First-principles data

* tetragonal C1 Fe1 Lu1 [P42/mmc, tetragonal], double counting: fixed, bands: r2scan, kelvin: 600: r2SCAN+DMFT at 600 K with a fixed double counting, paramagnetic paramagnetic DMFT band gap 0.0 eV, largest persistent on-site moment along one axis in the paramagnetic DMFT solution 0.92 μB, maximum DMFT instantaneous local moment √⟨m_z²⟩ 1.91 μB
* tetragonal As2 Ba3 Fe2 O5 Sc2 [I4/mmm, tetragonal], double counting: following, bands: pbesol, kelvin: 600: PBEsol+DMFT at 600 K, paramagnetic paramagnetic DMFT band gap 0.0 eV, long-time local moment from DMFT 3.40 μB, DMFT instantaneous local magnetic moment 3.51 μB
* cubic Ge4 Os4 Ru4 Ti3 V1 [P-43m, cubic], double counting: fixed, bands: r2scan, kelvin: 600: r2SCAN+DMFT at 600 K with a fixed double counting, paramagnetic paramagnetic DMFT band gap 0.0 eV, largest persistent on-site moment along one axis in the paramagnetic DMFT solution 0.86 μB, maximum DMFT instantaneous local moment √⟨m_z²⟩ 1.88 μB
* cubic Cr1 Fe2 N1 Ti3 [Fd-3m, cubic], double counting: fixed, bands: pbesol, kelvin: 600: PBEsol+DMFT at 600 K with a fixed double counting, paramagnetic paramagnetic DMFT band gap 0.0 eV, mass enhancement m*/m from DFT+DMFT 1.40, electronic specific heat coefficient γ per formula unit from dynamical mean-field theory 16.3 mJ/(mol K²), largest persistent on-site moment along one axis in the paramagnetic DMFT solution 0.40 μB, maximum DMFT instantaneous local moment √⟨m_z²⟩ 2.06 μB
* orthorhombic B1 Co1 Mn1 [Fmmm, orthorhombic], double counting: fixed, bands: pbesol, kelvin: 600: PBEsol+DMFT at 600 K with a fixed double counting, paramagnetic paramagnetic DMFT band gap 0.0 eV, mass enhancement m*/m from DFT+DMFT 2.24, electronic specific heat coefficient γ per formula unit from dynamical mean-field theory 29.7 mJ/(mol K²), largest persistent on-site moment along one axis in the paramagnetic DMFT solution 1.20 μB, maximum DMFT instantaneous local moment √⟨m_z²⟩ 2.28 μB
* Y2Fe2GaGe3 [Amm2], double counting: fixed, bands: r2scan, kelvin: 600: r2SCAN+DMFT at 600 K with a fixed double counting, paramagnetic paramagnetic DMFT band gap 0.0 eV, largest persistent on-site moment along one axis in the paramagnetic DMFT solution 1.39 μB, maximum DMFT instantaneous local moment √⟨m_z²⟩ 2.16 μB
* tetragonal Mn1 N3 Ti3 [P4/nmm, tetragonal], double counting: following, bands: pbesol, kelvin: 600: PBEsol+DMFT at 600 K, paramagnetic paramagnetic DMFT band gap 0.0 eV
* rhombohedral Al1 C1 Fe3 [R-3m, rhombohedral], double counting: fixed, bands: r2scan, kelvin: 600: r2SCAN+DMFT at 600 K with a fixed double counting, paramagnetic paramagnetic DMFT band gap 0.0 eV, largest persistent on-site moment along one axis in the paramagnetic DMFT solution 0.63 μB, maximum DMFT instantaneous local moment √⟨m_z²⟩ 1.83 μB
* cubic Co3 Ru4 Ta1 [Im-3m, cubic], double counting: fixed, bands: r2scan, kelvin: 600: r2SCAN+DMFT at 600 K with a fixed double counting, paramagnetic paramagnetic DMFT band gap 0.0 eV, largest persistent on-site moment along one axis in the paramagnetic DMFT solution 0.90 μB, maximum DMFT instantaneous local moment √⟨m_z²⟩ 1.66 μB
* CsCl-type FeRh, double counting: fixed, bands: pbesol, kelvin: 600: PBEsol+DMFT at 600 K with a fixed double counting, paramagnetic paramagnetic DMFT band gap 0.0 eV, largest persistent on-site moment along one axis in the paramagnetic DMFT solution 2.81 μB, maximum DMFT instantaneous local moment √⟨m_z²⟩ 2.98 μB
* V6Rh7Bi7 [R3], double counting: fixed, kelvin: 600: PBEsol+DMFT at 600 K with a fixed double counting, paramagnetic paramagnetic DMFT band gap 0.0 eV, mass enhancement m*/m from DFT+DMFT 1.58, electronic specific heat coefficient γ per formula unit from dynamical mean-field theory 68.6 mJ/(mol K²), largest persistent on-site moment along one axis in the paramagnetic DMFT solution 0.65 μB, maximum DMFT instantaneous local moment √⟨m_z²⟩ 2.06 μB
* orthorhombic Fe1 Y1 [Cmcm, orthorhombic], double counting: fixed, bands: r2scan, kelvin: 600: r2SCAN+DMFT at 600 K with a fixed double counting, paramagnetic paramagnetic DMFT band gap 0.0 eV, largest persistent on-site moment along one axis in the paramagnetic DMFT solution 1.22 μB, maximum DMFT instantaneous local moment √⟨m_z²⟩ 2.11 μB
* Mo3N2 [R-3m]: r2SCAN+DMFT at 600 K with a fixed double counting, paramagnetic paramagnetic DMFT band gap 0.0 eV, mass enhancement m*/m from DFT+DMFT 1.12, electronic specific heat coefficient γ per formula unit from dynamical mean-field theory 6.8 mJ/(mol K²), maximum DMFT instantaneous local moment √⟨m_z²⟩ 1.72 μB, largest persistent on-site moment along one axis in the paramagnetic DMFT solution 0.09 μB
* trigonal Li2 N1 Ni1 [P-3m1, trigonal], double counting: fixed, bands: pbesol, kelvin: 600: PBEsol+DMFT at 600 K with a fixed double counting, paramagnetic paramagnetic DMFT band gap 0.0 eV, mass enhancement m*/m from DFT+DMFT 1.73, electronic specific heat coefficient γ per formula unit from dynamical mean-field theory 5.8 mJ/(mol K²), largest persistent on-site moment along one axis in the paramagnetic DMFT solution 0.25 μB, maximum DMFT instantaneous local moment √⟨m_z²⟩ 1.09 μB
* VC7S2 [P3], double counting: fixed, bands: r2scan, kelvin: 600: r2SCAN+DMFT at 600 K with a fixed double counting, paramagnetic paramagnetic DMFT band gap 0.0 eV, mass enhancement m*/m from DFT+DMFT 1.47, electronic specific heat coefficient γ per formula unit from dynamical mean-field theory 13.8 mJ/(mol K²), largest persistent on-site moment along one axis in the paramagnetic DMFT solution 0.51 μB, maximum DMFT instantaneous local moment √⟨m_z²⟩ 1.80 μB
* cubic Al1 Mn2 Nb1 [Fm-3m, cubic], double counting: fixed, bands: pbesol, kelvin: 600: PBEsol+DMFT at 600 K with a fixed double counting, paramagnetic paramagnetic DMFT band gap 0.0 eV, mass enhancement m*/m from DFT+DMFT 2.95, electronic specific heat coefficient γ per formula unit from dynamical mean-field theory 51.2 mJ/(mol K²), largest persistent on-site moment along one axis in the paramagnetic DMFT solution 1.55 μB, maximum DMFT instantaneous local moment √⟨m_z²⟩ 2.49 μB
* triclinic Al8 Fe4 Sm1 [P1, triclinic], double counting: fixed, kelvin: 600: PBEsol+DMFT at 600 K with a fixed double counting, paramagnetic (remark: 4f levels left out; 4f moments left out) paramagnetic DMFT band gap 0.0 eV, long-time local moment from DMFT 2.00 μB, DMFT instantaneous local magnetic moment 2.46 μB
* Cr5CoGa2 [P4/mmm], double counting: fixed, bands: pbesol, kelvin: 600: PBEsol+DMFT at 600 K with a fixed double counting, paramagnetic paramagnetic DMFT band gap 0.0 eV, mass enhancement m*/m from DFT+DMFT 1.94, electronic specific heat coefficient γ per formula unit from dynamical mean-field theory 32.7 mJ/(mol K²), long-time local moment from DMFT 1.18 μB, DMFT instantaneous local magnetic moment 2.43 μB
* tetragonal Co1 N1 Sr2 [I4/mcm, tetragonal], double counting: fixed, bands: r2scan, kelvin: 600: r2SCAN+DMFT at 600 K with a fixed double counting, paramagnetic paramagnetic DMFT band gap 0.0 eV, mass enhancement m*/m from DFT+DMFT 1.25, electronic specific heat coefficient γ per formula unit from dynamical mean-field theory 7.2 mJ/(mol K²), largest persistent on-site moment along one axis in the paramagnetic DMFT solution 0.23 μB, maximum DMFT instantaneous local moment √⟨m_z²⟩ 1.42 μB
* rhombohedral C7 Fe1 Ti6 [R-3, rhombohedral], double counting: fixed, bands: pbesol, kelvin: 600: PBEsol+DMFT at 600 K with a fixed double counting, paramagnetic paramagnetic DMFT band gap 0.0 eV, mass enhancement m*/m from DFT+DMFT 1.62, electronic specific heat coefficient γ per formula unit from dynamical mean-field theory 25.7 mJ/(mol K²), largest persistent on-site moment along one axis in the paramagnetic DMFT solution 0.85 μB, maximum DMFT instantaneous local moment √⟨m_z²⟩ 1.88 μB
* MAX-phase Cr2GaN, double counting: following, bands: r2scan, kelvin: 600: r2SCAN+DMFT at 600 K, paramagnetic paramagnetic DMFT band gap 0.0 eV, long-time local moment from DMFT 1.85 μB, DMFT instantaneous local magnetic moment 2.61 μB
* FePd2Se2 [Ibam], j: 0.7, double counting: fixed, bands: pbesol, kelvin: 600: PBEsol+DMFT at 600 K with J = 0.7 eV and a fixed double counting, paramagnetic paramagnetic DMFT band gap 0.0 eV, mass enhancement m*/m from DFT+DMFT 2.08, electronic specific heat coefficient γ per formula unit from dynamical mean-field theory 16.0 mJ/(mol K²), largest persistent on-site moment along one axis in the paramagnetic DMFT solution 1.00 μB, maximum DMFT instantaneous local moment √⟨m_z²⟩ 2.05 μB
* La6Co5GeC5 [Pmmm], double counting: fixed, bands: pbesol, kelvin: 600: PBEsol+DMFT at 600 K with a fixed double counting, paramagnetic paramagnetic DMFT band gap 0.0 eV, mass enhancement m*/m from DFT+DMFT 2.32, electronic specific heat coefficient γ per formula unit from dynamical mean-field theory 108.7 mJ/(mol K²), largest persistent on-site moment along one axis in the paramagnetic DMFT solution 0.91 μB, maximum DMFT instantaneous local moment √⟨m_z²⟩ 1.59 μB
* orthorhombic Au1 Pd1 V1 [Imm2, orthorhombic], double counting: fixed, bands: pbesol, kelvin: 600: PBEsol+DMFT at 600 K with a fixed double counting, paramagnetic paramagnetic DMFT band gap 0.0 eV, mass enhancement m*/m from DFT+DMFT 2.33, electronic specific heat coefficient γ per formula unit from dynamical mean-field theory 13.8 mJ/(mol K²), largest persistent on-site moment along one axis in the paramagnetic DMFT solution 1.36 μB, maximum DMFT instantaneous local moment √⟨m_z²⟩ 2.37 μB